Computed values

vertical CdI₂/Bi₂Te₂S heterostructure of monolayers by HSE06 with r2SCAN's spin-orbit shift => calculated upper sheet's gap 3.12 eV